DFT results

With WC, we obtain for a sheet of WMoSe4 (+0.75% uniaxial strain in its plane, at right angles to a shortest lattice vector) an electron affinity of 3.8 eV.
With r2SCAN meta-GGA, we obtain for zinc blende boron monophosphide (F$\bar{4}$3m) a static dielectric constant of 9. In the lab, it shows a static permittivity of 11 (zincblende, 300 K).
With HSE06@PBE, we obtain for orthorhombic SnGeSi$_2$O$_8$ (Cmm2) ((001) biaxial strain, ε = -2%) a computed smallest direct gap of 4.717 eV.
With RPBE, we obtain for orthorhombic Nb$_2$WGe$_6$ (C222) a formation energy of -0.1 eV per atom.
With r2SCAN meta-GGA, we obtain for tetragonal barium hafnium sulfide (P4mm) (remark: doubtful: it includes the strain energy of another functional's geometry) a formation energy of -2.1 eV per atom.
Calculations on orthorhombic RuPtS$_4$ (Cmmm) with DFT (PBEsol) yield a density of states within about 0.2 eV of the Fermi level of 0.898 states/eV per atom.
With PET-OMat-S+D3(BJ) (machine-learned potential), we obtain for InOBr (Pmmn) (+3% uniaxial strain along [010]) a volume of 22 Å³ per atom.
With SCAN, we obtain for Si2GeO6 (C2) (-3% biaxial strain in the (001) plane, other dimensions held) a computed smallest direct gap of 5.371 eV.
With PBE+D3(BJ), we obtain for SiS2 (P21/c) (+1% biaxial strain in the (100) plane) a lowest optical phonon at the zone centre (negative if imaginary) of 80.06 cm⁻¹.
With DFT (PBEsol), we obtain for Nowotny–Juza lithium zinc phosphide ((001) biaxial strain, ε = +1%) a computed band gap of 1.1 eV. Measurements on unstrained LiZnP (F-43m) find a band gap of 2.04 eV (direct).
Calculations on Sn2AsBr (Amm2) (at 2 GPa) with DFT-LDA yield a volume of 24 Å³ per atom.
Calculations on phenacite-type trigermanium tetranitride ((0001) biaxial strain, ε$_∥$ = +1.5%, ε$_⊥$ = 0) with DFT (PBE) (remark: doubtful: it includes the strain energy of another functional's geometry) yield an energy relative to the unstrained cell of -11.35 meV/atom.